First-principles data

When MgHg2Te3 (Imm2) (at 4 GPa) is calculated with HSE06, the frequency of the lowest Γ-point optical mode (negative values denote imaginary frequencies) is 19.15 cm⁻¹. We ran SevenNet-0 (machine-learned potential) on Ag5BiF8 (C2/m, #12) and found that its volume is 17.6 Å³ per atom.